orthorhombic BiMg2NaTe [Pnma] / HSE06+D3 / calculated band gap 1.4 eV